Ba4CaTe5 (space group R-3m); hybrid DFT (HSE06); computed band gap 2.25 eV
scandium oxide (Sc2O3) (space group Pbcn); hybrid DFT (HSE06); computed band gap 5.41 eV; vs experiment: Sc2O3 (Ia-3): band gap = 6.0 eV (approximate)
BaHfAs2O8 (space group C2/m); HSEsol; computed band gap 6.02 eV
BiScS3 (space group P21/m); PBE0; computed band gap 2.87 eV
RbAu3Si (space group R3m), +1.5% biaxial strain in the (11-20) plane; LDA (VWN); computed band gap 0.00 eV
Ag3Cu (space group I4/mmm); hybrid DFT (HSE06); computed band gap 0.00 eV
Li2Ba2ZrS5 (space group C2/m), +1% biaxial strain in the (001) plane, other dimensions held; DSH; computed band gap 2.55 eV
β-Ga2O3 (space group C2/m), +2% biaxial strain in the (001) plane, other dimensions held; hybrid DFT (HSE06); computed band gap 3.83 eV; vs experiment: unstrained Ga2O3 (C2/m): band gap = 4.9 eV (direct)